* Ga3AsN2 (Cmc21): HSE06 ΔE_mix vs. P63mc GaN and P63mc GaAs 183.7 meV/atom